[hybrid DFT (HSE06)] cubic ScTaRuIr in F-43m, no. 216: density of states within about 0.4 eV of the Fermi level = 0.641 states/eV per atom
[DFT-PBEsol] monoclinic GaAl4N5 in Cm, no. 8, neutral aluminum vacancy (V_Al) (site 3 of 4), 50-atom supercell, referenced to the pure elements: formation energy = 9.45 eV
[MACE-MPA-0 (machine-learned potential)] Hf3Co2Au3 in P-62m, Li substituting for Au, 1 in 9: substitution energy = 0.91 eV
[vdW-DF3-opt1] tetragonal Zr5Ni2Pt in P-4m2, no. 115: density of states within about 0.4 eV of the Fermi level = 0.950 states/eV per atom
[r²SCAN+SOC] cubic Cs2GeBr6 in Fm-3m, no. 225, (1 1 0) slab, slab thickness = 15.1 Å (remark: doubtful: it includes the strain energy of another functional's geometry): surface energy = 0.11 J/m2
[WC] tetragonal Rb4GaI5 in I4, no. 79, (1 0 0) slab, slab thickness = 5.6 Å: ionization potential = 4.98 eV
[hybrid DFT (HSE06)] CsK2AsO4 in I-42m, (100) surface, 15.9 Å film: computed band gap = 4.43 eV
[DFT (r2SCAN)] Ca4In2Ga2P3N in I4mm: energy of mixing from Ca2InGaN2 and Ca2InGaP2 in the P4mm structure = 48.66 meV/atom
[DFT-PBEsol] Rb2Cd2OS2 in P-1: volume = 24.7 Å³/atom
[DFT (r2SCAN)] tetragonal CoCu8 in I4/mmm, no. 139, (0 0 1) slab, slab thickness = 3.6 Å: surface energy = 1.78 J/m2
[DFT-PBEsol] cubic CaLaPdAu in F-43m, no. 216, (1 1 0) slab, slab thickness = 7.6 Å: surface energy = 0.85 J/m2
[DFT (r2SCAN)] tetragonal Ti2Ni2Sn in P42/mnm, no. 136, neutral titanium vacancy (V_Ti) (7-fold site), 40-site supercell: mean outward shift of the defect site's first shell of neighbours = 0.007 Å, largest shift of a host atom = 0.124 Å
[r²SCAN+D3(BJ)-ATM] GeSi5C5Sn in P3, As substituting for C (site 2 of 3), 1 in 30: computed widest gap near the Fermi level = 1.816 eV, computed gap between filled and empty levels = 0.000 eV
[optPBE-vdW] Au2Al, slab model of the (001) surface, ≈11 Å thick, Au → Cu substitution at the outermost Au sites: work function = 4.36 eV
[DFT (r2SCAN)] orthorhombic Sc4In2AlN7 in Imm2, no. 44, neutral nitrogen vacancy (V_N) (site 1 of 7), 28-atom supercell, referenced to the pure elements: formation energy = 3.40 eV
[N12] langasite Ba3Fe3Si2TaO14, neutral oxygen vacancy (V_O) (site 1 of 3), 46-atom supercell, referenced to the pure elements (remark: not the ground state; doubtful: it includes the strain energy of another functional's geometry): formation energy = 5.50 eV
[hybrid DFT (HSE06)] RbICl in P-1, No. 2, K atom occupying a Rb lattice site, 1 of 10 replaced: computed widest gap near the Fermi level = 2.991 eV, computed gap between filled and empty levels = 2.991 eV
[MS0] tetragonal BeCd2SeTe2 in I-4m2, no. 119: hole mass (harmonic mean over directions) = 0.264 m_e
[DFT (r2SCAN)] tetragonal CaMgSi2P4 in I-4, no. 82, (1 0 0) slab, slab thickness = 9.5 Å (remark: doubtful: it includes the strain energy of another functional's geometry): surface energy = 0.89 J/m2
[PET-MAD-S 1.6 (machine-learned potential)] cubic HfTaIr6 in Fm-3m, no. 225: transverse speed of sound in a polycrystal = 3.046 km/s, elastic Debye temperature = 405.5 K
[PET-OMat-S (machine-learned potential)] rhombohedral Mn6SiGe3 in R3m, no. 160: formation energy = -0.18 eV/atom
[r²SCAN+D3(BJ)] hexagonal CdO in P63mc, no. 186, neutral interstitial hydrogen (H_i), supercell size: 32 atoms, chemical potential limit: O-rich: formation energy = -0.18 eV
[DFT (r2SCAN)] monoclinic TaW3Mo3N7 in Cm, no. 8, neutral tungsten vacancy (V_W) (site 1 of 3), 42-atom supercell, referenced to the pure elements: formation energy = -1.94 eV
[r²SCAN+SOC] orthorhombic Ta2Ge in Pnma, no. 62, (1 0 0) slab, slab thickness = 6.8 Å: work function = 3.48 eV
[hybrid DFT (HSE06)] hexagonal Zr6VGa2 in P-62m, no. 189, (10-10) slab, slab thickness = 19.6 Å: density of states within about 0.2 eV of the Fermi level = 0.716 states/eV per atom
[DFT-PBEsol] monoclinic LaSc3Al8 in Cm, no. 8, neutral aluminum vacancy (V_Al) (site 4 of 4), 36-site supercell: density of states within about 0.4 eV of the Fermi level = 0.654 states/eV per atom
[hybrid DFT (HSE06)] Na6AsPS8 in Pm: formation energy = -0.88 eV/atom
[HISS] Ca4PtAu in P4/mmm: density of states within about 0.2 eV of the Fermi level = 0.340 states/eV per atom
[vdW-DF] NaP, slab model of the (001) surface, ≈10 Å thick, Na → K substitution at the outermost Na sites: ionization potential = 1.34 eV
[DFT-PBEsol] tetragonal TiIr4Al5 in P4/mmm, no. 123: lowest optical phonon at the zone centre (negative if imaginary) = 61.78 cm⁻¹
[OFR2] monoclinic CoPTe in P21/c, no. 14 (remark: doubtful: it includes the strain energy of another functional's geometry): formation energy = -0.38 eV/atom
[DFT (LDA)] triclinic Cu3SbTe2S2 in P1, no. 1 (remark: doubtful: it includes the strain energy of another functional's geometry): energy of mixing from Cu3SbS4 and Cu3SbTe4 in the I-42m structure = 11.32 meV/atom